Computed values

compound; system; method; remark; distance from Cu to C (the nearest C) [Å]; distance from Cu to C (the 2nd to 4th nearest C) [Å]
beta-CSi; substitutional copper on the silicon site (CuSi), net charge: -1, number of unpaired electrons: 2; r2SCAN meta-GGA; rough, as its electronic state depends on the k-points; 1.98; 2.02